First-principles data

With linear response in r²SCAN, we obtain for Ca2Zn (I4/mmm) an electron-phonon mass enhancement parameter λ at the r2SCAN level, after any spin-orbit coupling correction of 0.29.
With r²SCAN, we obtain for the Mn-Fe compound Mn5Fe2 (C2/c) a magnetic moment per atom of 0.00 μB per atom.
With r²SCAN+rVV10, we obtain for the (11-1) surface of Ag2TeSe2 (C2/m) a vacuum work function of 4.91 eV.
Calculations on Ca2Pd3O8 (calcium palladium oxide) (C2/m) with r²SCAN+rVV10 yield a computed energy band gap of 1.43 eV.
With r²SCAN, we obtain for YZr3N4 (yttrium zirconium nitride) (Pm-3m) a phonon-limited resistivity at 300 K along the most conductive direction (r2SCAN) of 16.88 micro-ohm cm.
Calculations on Ca4Al2Si2O11 (C2) with r²SCAN+rVV10 yield an incompressibility of 158 GPa.
With Boltzmann equation in r²SCAN, we obtain for BaMg2S3 (barium magnesium sulfide) (Immm) a relative coherence contribution to the lattice thermal conductivity at 300 K (BTE, r2SCAN) of 7.46 %, a r2SCAN Boltzmann-transport lattice thermal conductivity anisotropy (highest/lowest direction) at 300 K of 1.56, a κ_lat along the lowest-conductivity axis (T = 300 K, BTE, r²SCAN) of 2.70 W m-1 K-1, an average phonon broadening relative to mode frequency at 300 K from the BTE with the r2SCAN functional of 2.87 % and a r2SCAN BTE lattice thermal conductivity at 300 K, averaged over x, y and z of 3.36 W m-1 K-1.
Calculations on the (211) surface of Zr-In compound ZrIn (P4/mmm) with r²SCAN yield a surface energy σ of 1.47 J/m2.